Simulation summary

Within r2SCAN+U, Ba6Mn5V2O3(PO4)(P2O7)5 [P1] (remark: the magnetic order is undecided) is found to have a net magnetic moment of 0.12 μB/atom.